Computed values

## amorphous InGaZnO4 of low density (5.24 g/cm³), Zn atom (bonded to 4 O; 3.34 Å from the defect) at interstitial H (charge -1; as H on metal; nearest metals In at 1.8 Å, In at 1.9 Å, Zn at 2.8 Å, Zn at 3.0 Å and Zn at 3.3 Å)
DFT (r2SCAN) results
remark: such values missed their lab check; a learned potential made the glass; usually not the lowest form at this charge; includes a lasting rearrangement of the glass; the sign means little, as η is near 1
quadrupole coupling C_Q of ⁶⁷Zn: -14.0 MHz
field-gradient asymmetry η: 0.94

## Al adatom on Al-terminated L12 Al3Sc(110), ideal cut, lowest-energy termination
DFT (r2SCAN) results
remark: not checked against measurements
Vineyard attempt frequency (along [001]): 34 THz
magnitude of the saddle's imaginary frequency (along [001]): 2.7 THz

## monoclinic ZrO2 [P21/c], F on O's site next to a vacancy of Zr, in its lowest form at each charge
DFT (r2SCAN) results
remark: not checked against measurements
lowest principal value of the elastic dipole (positive if it expands the crystal) (charge -3, Fermi level at the valence band top): 3.5 eV
middle principal value of the elastic dipole (positive if it expands the crystal) (charge -3, Fermi level at the valence band top): 4.1 eV
highest principal value of the elastic dipole (positive if it expands the crystal) (charge -3, Fermi level at the valence band top): 16.3 eV

## (0001) surface of ruthenium with every fcc hollow occupied by one hydrogen atom, C atom (in C9H24NO3Si, which has no bond to the surface; bonded to 2 H, N and C) of reacted (3-aminopropyl)triethoxysilane (turned into C9H24NO3Si (with H from the slab, with no bond to the surface)), coverage 0.63 per nm²
RPBE ΔSCF on r²SCAN+rVV10 geometries results
remark: its lab check passed, but had no case like this; other products may be lower; the hole is probably overscreened in this small cell
core-level C 1s binding energy (from the Fermi level, calibrated to one measured line): 287.38 eV